monoclinic AlB4N4P in No. 8
functional: r2SCAN
electron effective mass: 0.37 electron masses

monoclinic MgPbAsO4F in No. 15
functional: HSE06
electron effective mass: 0.93 electron masses

rhombohedral SrGeF6 in No. 166
functional: HSEsol
electron effective mass: 0.54 electron masses

monoclinic Mo4Mg3CaO16 in No. 5
functional: PBEsol
electron effective mass: 3.47 electron masses

monoclinic Ag2Cs3I in No. 15
functional: r2SCAN
remark: doubtful
electron effective mass: 0.74 electron masses

orthorhombic Sc2YGdO6 in No. 31
functional: PBEsol
remark: doubtful
electron effective mass: 6.50 electron masses

monoclinic Mo3W2S6Se4 in No. 8
functional: GFN1-xTB (tight binding)
remark: doubtful
electron effective mass: 1.02 electron masses

monoclinic BiScS3 in No. 11
functional: PBEsol
electron effective mass: 0.71 electron masses

GeAs2 in Pbam, sheet, 2 layers
functional: HSE06+D3(BJ)
electron effective mass: 0.19 electron masses

monoclinic Sn2GeCl8 in No. 14
functional: r2SCAN+rVV10
remark: doubtful
electron effective mass: 2.31 electron masses

cubic MgBaGe in No. 198
functional: r2SCAN
remark: doubtful
electron effective mass: 0.36 electron masses

NaZn2GaO4 in I-42m
functional: PBEsol
electron effective mass: 0.23 electron masses